Simulation summary

With r2SCAN meta-GGA, we obtain for the hydrogen–boron complex (H_i–B_Al) in aluminum nitride (AlN) (total spin moment of 1 μB in the 0 charge state and 0 μB in the -1 charge state, with a metastable structure in the 0 charge state) (remark: one charge is never the lowest (negative U); such energies were too low in their lab check) a vertical emission energy if radiative (electron capture at charge 0) of 2.75 eV, a vertical photoionization energy (electron release from charge -1) of 4.28 eV, a vertical emission energy if radiative (hole capture at charge -1) of 0.63 eV and a vertical photoionization energy (hole release from charge 0) of 2.16 eV.
Calculations on C on O's site next to La on Hf's site in monoclinic HfO2 (P21/c) (on the O site with 3 Hf neighbours at a mean 2.08 Å, net spin 0 μB at charge +3 and 1 μB at charge +2) with HSE06 hybrid DFT (remark: it has rearranged away from the named sites; the host also self-traps holes; such energies were too low in their lab check) yield a vertical emission energy if radiative (hole capture at charge +2) of 1.53 eV and a vertical photoionization energy (hole release from charge +3) of 4.35 eV.
Calculations on the vacancy–phosphorus complex (V_C–P_C) in 4H-silicon carbide (hexagonal and quasi-cubic C sites, net spin 1 μB at charge +2 and 0 μB at charge +1, metastable configuration at charge +2) with HISS (remark: such values missed their lab check) yield a vertical emission energy if radiative (electron capture at charge +2) of 1.73 eV, a vertical photoionization energy (electron release from charge +1) of 3.10 eV, a vertical emission energy if radiative (hole capture at charge +1) of 0.58 eV and a vertical photoionization energy (hole release from charge +2) of 1.95 eV.
With HISS, we obtain for an iron dopant on a titanium site (Fe_Ti) in anatase titanium dioxide (I41/amd, no. 141) (total magnetic moment 5 μB for q = -1 and 4 μB for q = -2) (remark: the host also self-traps holes; such values missed their lab check) a vertical emission energy if radiative (hole capture at charge -2) of 3.12 eV.
Calculations on a chromium dopant on a lanthanum site (Cr_La) in A-lanthanum oxide (total magnetic moment 2 μB for q = +1 and 3 μB for q = 0) with HISS (remark: such values missed their lab check) yield a vertical emission energy if radiative (electron capture at charge +1) of 1.06 eV and a vertical photoionization energy (electron release from charge 0) of 4.64 eV.
Calculations on a sodium dopant on a calcium site (Na_Ca) in fluorite calcium fluoride (total magnetic moment 1 μB for q = 0 and 0 μB for q = -1) with HSE06 hybrid DFT (remark: such energies were too low in their lab check) yield a vertical emission energy if radiative (electron capture at charge 0) of 4.82 eV and a vertical photoionization energy (hole release from charge 0) of 4.62 eV.
Calculations on the oxygen–zirconium complex (O_i–Zr_Si) in quartz (silica) (P3221, no. 154) (total spin moment of 1 μB in the -1 charge state and 0 μB in the -2 charge state, with a metastable structure in the -1 charge state) with HSE06 hybrid DFT (remark: such energies were too low in their lab check) yield a vertical emission energy if radiative (electron capture at charge -1) of 1.63 eV, a vertical photoionization energy (electron release from charge -2) of 5.43 eV, a vertical emission energy if radiative (hole capture at charge -2) of 2.39 eV and a vertical photoionization energy (hole release from charge -1) of 6.19 eV.
With HISS, we obtain for the carbon–aluminum complex (C_i–Al_Si) in silicon (Si) (total spin moment of 1 μB in the 0 charge state and 0 μB in the -1 charge state, with a metastable structure in the 0 charge state) (remark: such values missed their lab check) a vertical emission energy if radiative (electron capture at charge 0) of 0.42 eV, a vertical photoionization energy (electron release from charge -1) of 0.68 eV, a vertical emission energy if radiative (hole capture at charge -1) of 0.74 eV and a vertical photoionization energy (hole release from charge 0) of 1.01 eV.
With r2SCAN meta-GGA, we obtain for the hydrogen–tungsten complex (H_i–W_Hf) in ordered Hf0.5Zr0.5O2 (Pc, no. 7) (total spin moment of 2 μB in the +1 charge state and 1 μB in the 0 charge state, with a metastable structure in the +1 charge state) (remark: a lower electronic state was found; the host also self-traps holes; such energies were too low in their lab check) a vertical emission energy if radiative (hole capture at charge 0) of 0.06 eV.
Calculations on the vacancy–nitrogen complex (V_O–N_O) in alpha-alumina (total spin moment of 1 μB in the +2 charge state and 0 μB in the +1 charge state, with a metastable structure in the +2 charge state) with HSE06 hybrid DFT (remark: such energies were too low in their lab check) yield a vertical emission energy if radiative (electron capture at charge +2) of 4.88 eV, a vertical photoionization energy (electron release from charge +1) of 7.89 eV, a vertical emission energy if radiative (hole capture at charge +1) of 0.22 eV and a vertical photoionization energy (hole release from charge +2) of 3.23 eV.
With HISS, we obtain for N on O's site next to a vacancy of Ga in β-Ga2O3 (C2/m) (on the Ga site with 4 O neighbours at a mean 1.84 Å and the O site with 3 Ga neighbours at a mean 1.87 Å, net spin 0 μB at charge +2 and 1 μB at charge +1) (remark: one charge is never the lowest (negative U); the same atoms are lower as another defect; it has rearranged away from the named sites; the host also self-traps holes; such values missed their lab check) a vertical emission energy if radiative (hole capture at charge +1) of 1.40 eV and a vertical photoionization energy (hole release from charge +2) of 4.96 eV.
With HISS, we obtain for a substitutional chromium impurity (Cr_C) in diamond (carbon) (total magnetic moment 2 μB for q = 0 and 1 μB for q = -1) (remark: such values missed their lab check) a vertical emission energy if radiative (electron capture at charge 0) of 1.55 eV, a vertical photoionization energy (electron release from charge -1) of 1.61 eV, a vertical emission energy if radiative (hole capture at charge -1) of 4.41 eV and a vertical photoionization energy (hole release from charge 0) of 4.47 eV.
With DD-r2SCAN, we obtain for a nickel dopant on an aluminum site (Ni_Al) in rhombohedral lanthanum aluminate (total magnetic moment 0 μB for q = +1 and 1 μB for q = 0) (remark: such values missed their lab check) a vertical emission energy if radiative (electron capture at charge +1) of 3.50 eV, a vertical photoionization energy (electron release from charge 0) of 5.93 eV, a vertical emission energy if radiative (hole capture at charge 0) of 0.31 eV and a vertical photoionization energy (hole release from charge +1) of 2.74 eV.
Calculations on an interstitial iron atom (Fe_i) in gallium nitride (GaN) (total magnetic moment 4 μB for q = +2 and 3 μB for q = +1) with r2SCAN meta-GGA (remark: such energies were too low in their lab check) yield a vertical emission energy if radiative (electron capture at charge +2) of 0.41 eV, a vertical photoionization energy (electron release from charge +1) of 1.82 eV, a vertical emission energy if radiative (hole capture at charge +1) of 0.55 eV and a vertical photoionization energy (hole release from charge +2) of 1.95 eV.
With DD-r2SCAN, we obtain for a silicon vacancy (V_Si) in zircon-type ZrSiO4 (total spin moment of 0 μB in the -2 charge state and 1 μB in the -3 charge state, with a metastable structure in the -2 charge state) (remark: one charge is never the lowest (negative U); a lower electronic state was found; such values missed their lab check) a vertical emission energy if radiative (electron capture at charge -2) of 0.13 eV and a vertical photoionization energy (hole release from charge -2) of 7.55 eV.
With HISS, we obtain for a nickel dopant on a zirconium site (Ni_Zr) in monoclinic zirconia (total magnetic moment 2 μB for q = 0 and 1 μB for q = -1) (remark: the same atoms are lower as another defect; a lower electronic state was found; such values missed their lab check) a vertical emission energy if radiative (electron capture at charge 0) of 3.02 eV and a vertical photoionization energy (electron release from charge -1) of 6.00 eV.
Calculations on the vacancy–carbon complex (V_N–C_N) in beta-silicon nitride (first N site 3-coordinate by Si, mean 1.74 Å, second N site 3-coordinate by Si, mean 1.74 Å, spin-only moments 1 μB (charge -1) and 0 μB (charge -2), charge -1 in a higher-lying local minimum) with HSE06 hybrid DFT (remark: the pair isn't bound at some charges; such energies were too low in their lab check) yield a vertical emission energy if radiative (electron capture at charge -1) of 1.28 eV, a vertical photoionization energy (electron release from charge -2) of 3.16 eV, a vertical emission energy if radiative (hole capture at charge -2) of 2.61 eV and a vertical photoionization energy (hole release from charge -1) of 4.49 eV.
With HISS, we obtain for Cu on Y's site in cubic Y2O3 (Ia-3) (on the Y site with 6 O neighbours at a mean 2.28 Å, net spin 2 μB at charge 0 and 1 μB at charge -1, in a metastable form at charge -1) (remark: the host also self-traps holes; such values missed their lab check) a vertical emission energy if radiative (hole capture at charge -1) of 0.59 eV and a vertical photoionization energy (hole release from charge 0) of 3.10 eV.
Calculations on a nickel dopant on a hafnium site (Ni_Hf) in zircon-type hafnium silicate (total magnetic moment 2 μB for q = 0 and 3 μB for q = -1) with DD-r2SCAN (remark: such values missed their lab check) yield a vertical emission energy if radiative (electron capture at charge 0) of 1.50 eV, a vertical photoionization energy (electron release from charge -1) of 8.09 eV, a vertical emission energy if radiative (hole capture at charge -1) of 0.50 eV and a vertical photoionization energy (hole release from charge 0) of 7.08 eV.